Calculated properties

We ran PBEsol (partly with r²SCAN force constants) + T-matrix and Boltzmann transport on substitutional fluorine on the carbon site (FC) in 4H-SiC (4H polytype, hexagonal (h) C site, charge -1, F relaxed off the site, no free-carrier scattering, 1e20 defects/cm³, averaged over directions) (remark: the same calculation in r2SCAN missed its lab check on dopants that give free carriers; the defect's scattering is probably a little low; from a small supercell, whose images affect the defect strongly) and found that its phononic thermal conductivity k_ph at 200 K is 237 W/(m·K), its phononic thermal conductivity k_ph at 400 K is 109 W/(m·K) and its phononic thermal conductivity k_ph at 600 K is 76.3 W/(m·K).